{"formula": "Y2RhIrZn", "sg": "Imm2", "xc": "r2SCAN", "mean interband ε2 from 800 to 2500 nm": 30}
{"formula": "Nb2PtSe2S4", "sg": "No. 12", "xc": "r2SCAN+rVV10", "mean interband ε2 from 800 to 2500 nm": 3.8}
{"formula": "Pt2SnSb3", "sg": "No. 6", "xc": "r2SCAN", "mean interband ε2 from 800 to 2500 nm": 19}
{"formula": "CaZnSn", "sg": "No. 62", "xc": "r2SCAN", "mean interband ε2 from 800 to 2500 nm": 15}
{"formula": "BaSr2Al6", "sg": "No. 191", "xc": "r2SCAN", "mean interband ε2 from 800 to 2500 nm": 21}
{"formula": "Hf3Cu4Si2", "sg": "No. 189", "xc": "r2SCAN", "mean interband ε2 from 800 to 2500 nm": 26}
{"formula": "Bi3O3S", "sg": "R-3", "xc": "r2SCAN", "mean interband ε2 from 800 to 2500 nm": 11}
{"formula": "Ba2Mg3AgSn4", "sg": "P-4m2", "xc": "r2SCAN", "mean interband ε2 from 800 to 2500 nm": 17}